Relaxed structures from a DFT study of B on Al's site next to Be on Al's site in AlN (P63mc)

They can include metastable forms, forms that only their symmetry keeps from distorting, and reference structures, such as a clean host or a free molecule. Many lattices were held, and may come from another functional. Learned potentials proposed many of the starting structures, and made any amorphous part.

A supercell with the defect (78 Al, 1 B, 1 Be and 80 N atoms, charge -1), relaxed in r2SCAN:
160
Lattice="-12.4285 0 0 6.2142 -5.3817 9.9579 -1.5536 13.4542 0" pbc="T T T"
Al -10.876 4.489 0.004
Al -12.43 7.193 0.023
Al -9.323 7.188 0.015
Al -6.212 7.175 0.004
Al -3.105 7.181 0.01
Al -7.773 9.866 0.014
Al -4.654 9.865 0.013
Al -1.546 9.864 0.017
Al -12.427 12.546 0.017
Al -9.329 12.555 0.001
N -10.867 -0.921 1.924
N -7.783 -0.913 1.914
N -4.661 -0.894 1.885
N -1.546 -0.903 1.896
N -9.325 1.788 1.899
N -6.217 1.787 1.887
N -3.104 1.792 1.892
N 0.001 1.784 1.895
N -10.877 4.49 1.904
N -7.771 4.49 1.902
N -4.656 4.483 1.889
N -1.551 4.49 1.896
N -9.326 7.195 1.921
N -6.213 7.176 1.904
N -3.102 7.184 1.907
N 0.003 7.207 1.929
N -10.879 9.863 1.873
N -7.782 9.859 1.921
N -4.653 9.862 1.913
N -1.533 9.857 1.907
Al -10.874 0.873 2.496
Al -7.773 0.884 2.486
Al -4.661 0.896 2.484
Al -1.551 0.885 2.493
Al -9.324 3.584 2.489
Al -6.214 3.586 2.479
Al -3.103 3.59 2.487
Al 0 3.582 2.487
Al -10.881 6.289 2.504
Al -7.774 6.29 2.494
Al -4.653 6.284 2.491
Al -1.545 6.294 2.499
Al -9.365 8.995 2.538
Al -6.215 8.972 2.501
Al -3.076 8.983 2.544
Al -10.878 11.609 2.534
Al -1.555 11.63 2.542
Al -7.767 11.661 2.49
Al -4.658 11.661 2.49
Al 0.025 9.015 2.586
N -0.011 -1.854 4.42
N -6.21 -1.79 4.387
N -3.113 -1.79 4.388
N 1.565 0.84 4.398
N -7.781 0.857 4.389
N -4.662 0.901 4.385
N -1.552 0.883 4.391
N -9.324 3.575 4.39
N -6.221 3.589 4.383
N -3.098 3.596 4.388
N 0.005 3.572 4.389
N -7.79 6.31 4.393
N -4.652 6.29 4.391
N -1.522 6.311 4.395
N 1.549 6.277 4.397
N -6.236 8.981 4.399
N -3.043 9.001 4.422
N -9.318 -1.997 4.459
N -9.481 9.064 4.459
N 0.181 9.096 4.49
Al -7.788 -0.959 4.983
Al 1.544 -1.005 4.985
Al -4.659 -0.898 4.981
Al -1.534 -0.934 4.981
Al -9.327 1.77 4.979
Al -6.226 1.782 4.973
Al -3.1 1.793 4.977
Al 0.01 1.766 4.979
Al -7.779 4.498 4.973
Al -4.658 4.493 4.975
Al -1.538 4.504 4.977
Al 1.551 4.486 4.98
Al -9.364 7.221 4.984
Al -6.216 7.186 4.979
Al -3.079 7.219 4.98
Al 0.032 7.26 4.986
Al -7.816 9.879 4.983
Al -4.623 9.864 4.976
Be -1.534 9.92 5.042
B 1.507 9.857 5.011
N 3.11 -3.585 6.683
N -0.007 -3.578 6.835
N -6.215 -3.584 6.879
N -3.113 -3.587 6.882
N -7.764 -0.9 6.879
N -4.662 -0.891 6.884
N -1.561 -0.893 6.885
N 1.553 -0.903 6.882
N -6.218 1.792 6.873
N -3.108 1.796 6.878
N 0.002 1.79 6.882
N 3.109 1.79 6.88
N -7.771 4.487 6.871
N -4.662 4.485 6.873
N -1.549 4.487 6.878
N 1.554 4.481 6.881
N -9.325 7.174 6.878
N -6.216 7.175 6.876
N -3.105 7.172 6.881
N 0.004 7.174 6.882
Al -0.005 -1.817 7.438
Al 3.105 -1.819 7.409
Al -3.084 8.982 7.431
Al -0.008 9 7.364
Al 3.083 8.982 7.407
Al -6.213 -1.794 7.47
Al -3.107 -1.796 7.468
Al -7.768 0.893 7.47
Al -4.662 0.902 7.474
Al -1.555 0.894 7.47
Al 1.556 0.885 7.465
Al -6.217 3.589 7.462
Al -3.105 3.592 7.465
Al 0.001 3.586 7.472
Al 3.108 3.586 7.47
Al -7.77 6.282 7.467
Al -4.658 6.284 7.463
Al -1.551 6.286 7.466
Al 1.55 6.279 7.468
Al -6.215 8.969 7.465
N 1.566 -4.474 9.315
N 4.648 -4.48 9.33
N 3.111 -1.808 9.331
N -4.664 -4.494 9.372
N -1.554 -4.489 9.359
N -6.212 -1.794 9.37
N -3.111 -1.793 9.372
N -0.004 -1.791 9.359
N -4.663 0.906 9.38
N -1.558 0.903 9.376
N 1.558 0.898 9.369
N 4.665 0.9 9.375
N -6.216 3.588 9.355
N -3.106 3.591 9.363
N 0 3.59 9.377
N 3.111 3.59 9.369
N -7.766 6.277 9.368
N -4.664 6.278 9.362
N -1.555 6.278 9.374
N 1.556 6.275 9.369
Al -6.221 -3.595 9.946
Al 0.005 -3.592 9.927
Al 3.104 -3.592 9.946
Al 1.556 -0.905 9.937
Al 4.657 -0.9 9.948
Al 0.003 7.188 9.934
Al -3.106 -3.594 9.952
Al -1.553 -0.897 9.954
Al -4.666 4.484 9.953
Al 3.11 7.178 9.95
